Computed values

A Zn atom (neighbours O at 1.82, 1.91 and 2.13 Å; nearest metal Ga at 2.73 Å; 1.85 Å from the defect) at an O vacancy (charge +1; the missing O was bonded to 1 In and 3 Zn; nearest metals Zn at 1.9 Å, In at 1.9 Å, Zn at 2.3 Å, Zn at 2.5 Å and Zn at 3.5 Å) in amorphous In-Ga-Zn oxide (In:Ga:Zn = 1:1:2) was studied in DFT (r2SCAN) (remark: a learned potential made the glass; this form is never the stable one in HSE06), where its s-orbital spin population in the atom's PAW sphere equals 0.015 electrons, its p spin population ρp inside the atom's PAW sphere equals 0.035 electrons and its nd↑ − nd↓ in the atom's PAW sphere equals 0.027 electrons. The reaction MoO2Cl2 → MoO2Cl* + Cl* at a full inhibitor layer of diethyl sulfide (bound by Et2S → C2H5S* + C2H5*; 2.2 per nm²) on bare TiN(100) (1.78 nm² cell) was studied in r2SCAN+rVV10 (remark: not checked against measurements), where its ΔEr for forming the adsorbed products from the non-interacting reactants equals -3.32 eV. Within HSE06 (partly with r2SCAN force constants) + T-matrix and Boltzmann transport, Si on the In site in rhombohedral ZnInGaO4 (indium gallium zinc oxide) [R3m] (ordered model, charge +1, no free-carrier scattering, 1e20 defects/cm³) (remark: the same calculation in r2SCAN missed its lab check on dopants that give free carriers; the defect's scattering is probably a little low; the real, disordered material conducts heat much less well) is found to have a lattice thermal conductivity perpendicular to the c axis at 300 K of 24.6 W/(m K) and a κph(300 K) along c of 18.1 W/(m K). Within PBEsol (partly with r2SCAN force constants) + T-matrix and Boltzmann transport, interstitial Na in zinc-blende GeSi [F-43m] (ordered model, charge +1, no free-carrier scattering, 1e20 defects/cm³) (remark: the same calculation in r2SCAN missed its lab check on dopants that give free carriers; the real, disordered material conducts heat much less well) is found to have a 300 K lattice thermal conductivity with phonon MFPs boundary-limited to 20 nm of 7.38 W/(m K), a 300 K lattice thermal conductivity with phonon MFPs boundary-limited to 100 nm of 16.4 W/(m K) and a 300 K lattice thermal conductivity with phonon MFPs boundary-limited to 1000 nm of 37.3 W/(m K). Within r2SCAN on r2SCAN+rVV10 geometries, an unsupported (11-20) nanosheet of 6 cation layers taken from the wurtzite polymorph of ZnO (P6_3mc) (bare) (remark: not checked against measurements) is found to have a γ_surf (mean of both faces) of 1.17 J m-2, a formation energy E_f with respect to bulk wurtzite (P63mc) of 353.1 meV per cation and an abs(E_vac(top face) − E_vac(bottom face)) of 0.01 eV. the reaction Ru(cymene)(chd)* → Ru(cyclo[C(CH(CH3)2)CHCHC(CH2)CHCH])(chd)* + H* on Ru(0001) precovered with 3.8 NH per nm² (1.59 nm² cell, chd: 1,3-cyclohexadiene, cymene: p-cymene) was studied in rev-vdW-DF2 (remark: this method missed its lab check on clean surfaces' barriers; any barrier to entering the layer is left out), where its TS energy vs. gas-phase reactant equals -0.70 eV. gaseous ZrCl2(NH2)2 (name: diamidodichlorozirconium) was studied in ωB97X-D3(BJ), where its zero-point energy equals 1.409 eV. A Hf atom (in Cl4H5HfN3Ta; bonded to 3 N, and to 4 N of the surface) of the adsorbed product of the step Hf-N-H* + TaCl5 → Hf-N-TaCl4* + HCl (earlier: HfCl4 binds at N-H and loses Cl as HCl, then NH3 replaces the grafted group's Cl with NH2, releasing HCl (three times)) on β-Si3N4 (0001) with surface densities of 6.0 nm⁻² for NH2 and 6.0 nm⁻² for NH (coverage 0.67 per nm²) was studied in r2SCAN ΔSCF on r2SCAN+rVV10 geometries (remark: not checked against measurements; the product may have lower forms; less sure for a transition metal in a compound), where its Hf 4f7/2 binding energy shift relative to Hf bonded to 4 Cl in gas-phase HfCl4 equals -4.87 eV, its Hf 4f7/2 BE shift, initial-state part (reference: Hf bonded to 4 Cl in gas-phase HfCl4) equals -3.53 eV and its electronic relaxation part of the hafnium 4f7/2 XPS shift, referenced to Hf attached to 4 Cl in HfCl4 vapour equals -1.34 eV.